Calculated properties

LiLuTe₂ [R3̄m, #166] by PET-MAD-S 1.6 (machine-learned potential) → formation enthalpy -1.47 eV per atom